Compound & Method & Remark & Result \\
\hline
KYS2(0001)/rhombohedral Al2O3(0001) stack & r²SCAN+rVV10 & - & work of separation 0.715 J/m²; shortest distance across 2.49 Å; interface dipole -2.38 eV \\
Ni2In3(0001)/YIr2(100) stack & r²SCAN+rVV10 & - & work of separation 3.13 J/m²; shortest distance across 2.47 Å; contact potential 0.552 eV \\
Au(111)/SrCO3(001) stack & r²SCAN+rVV10 & this method failed a lab check: work of separation & work of separation 0.458 J/m² \\
monolayer ZrSe2 on TiTe2 & r²SCAN+rVV10 & - & unrelaxed work of separation 0.324 J/m²; spacing 3.19 Å; work function of the contact 5.04 eV; change of vacuum level on adding the sheet 0.201 eV \\